Calculated properties

Within DFT (r2SCAN), Al7Zn5La (Imm2) is found to have a ρλ along the worst axis of 12.6 ×10⁻¹⁶ Ω m².

SrTi3Bi4 (Fmmm) was studied in r²SCAN+rVV10, where its ρλ along the worst axis equals 653 ×10⁻¹⁶ Ω m².

Cr7Mo6 (R-3m) was studied in DFT (r2SCAN), where its ρλ along the worst axis equals 14.5 ×10⁻¹⁶ Ω m².

Within DFT (r2SCAN), AlGaAu2La (I-4m2) is found to have a ρλ along the worst axis of 21.9 ×10⁻¹⁶ Ω m².

Within DFT (r2SCAN), Hf2TiRu (P4/mmm) is found to have a ρλ along the worst axis of 20.6 ×10⁻¹⁶ Ω m².

Within DFT (r2SCAN), Ga2PtLa6 (P-62m) is found to have a ρλ along the worst axis of 46.8 ×10⁻¹⁶ Ω m².

Within DFT (r2SCAN), AlZn8Sc3 (R3m) is found to have a ρλ along the worst axis of 27.0 ×10⁻¹⁶ Ω m² and a transport spin polarisation of -2 %.

Within DFT (r2SCAN), ZnScY (P6_3/mmc) is found to have a ρλ along the worst axis of 103 ×10⁻¹⁶ Ω m².

Within DFT (r2SCAN), NiAgZn6 (P4/mmm) is found to have a ρλ along the worst axis of 13.0 ×10⁻¹⁶ Ω m².

Within DFT (r2SCAN), BaSr2RuO6 (P21/c) is found to have a ρλ along the worst axis of 245 ×10⁻¹⁶ Ω m² and a transport spin polarisation of 100 %.

AlZn11La (C2/m) was studied in DFT (r2SCAN), where its ρλ along the worst axis equals 18.8 ×10⁻¹⁶ Ω m².

AlAu2Ca (R-3m) was studied in DFT (r2SCAN), where its ρλ along the worst axis equals 25.2 ×10⁻¹⁶ Ω m².

Sn2Ni2La (P2_1/m) was studied in DFT (r2SCAN), where its ρλ along the worst axis equals 21.0 ×10⁻¹⁶ Ω m².

Within DFT (r2SCAN), AlZnFe14 (P4/mmm) is found to have a ρλ along the worst axis of 11.0 ×10⁻¹⁶ Ω m² and a transport spin polarisation of 68 %.

Within DFT (r2SCAN), Rh4Zr3Si4 (Immm) is found to have a ρλ along the worst axis of 27.7 ×10⁻¹⁶ Ω m².

Within DFT (r2SCAN), Mn5VNb2B2 (P4/mbm) is found to have a ρλ along the worst axis of 31.3 ×10⁻¹⁶ Ω m² and a transport spin polarisation of 13 %.

Within DFT (r2SCAN), Ni8BAs2 (C2/m) is found to have a ρλ along the worst axis of 20.0 ×10⁻¹⁶ Ω m².

Sr2NiPd3Ge4 (P-4m2) was studied in DFT (r2SCAN), where its ρλ along the worst axis equals 39.9 ×10⁻¹⁶ Ω m².

AlCuYb (P-62m) was studied in DFT (r2SCAN), where its ρλ along the worst axis equals 15.5 ×10⁻¹⁶ Ω m².

CoLaSi3 (I4mm) was studied in DFT (r2SCAN), where its ρλ along the worst axis equals 18.9 ×10⁻¹⁶ Ω m².

AlIr4Ca2Ge3 (P-4m2) was studied in DFT (r2SCAN), where its ρλ along the worst axis equals 30.5 ×10⁻¹⁶ Ω m².

FeCaB (P4/nmm) was studied in r²SCAN+rVV10, where its ρλ along the worst axis equals 80.2 ×10⁻¹⁶ Ω m² and its transport spin polarisation equals -58 %.

Y4Co3C5 (C2/m) was studied in DFT (r2SCAN), where its ρλ along the worst axis equals 52.0 ×10⁻¹⁶ Ω m² and its transport spin polarisation equals 66 %.

Within DFT (r2SCAN), Cr6CN3 (R3) is found to have a ρλ along the worst axis of 32.3 ×10⁻¹⁶ Ω m².